Simulation summary

formula, symmetry, theory, mean Bader charge (La) [e], mean Bader charge (Au) [e], mean Bader charge (Al) [e]
La₂Au₃Al, Fmmm, r2SCAN, 1.59, -1.42, 1.09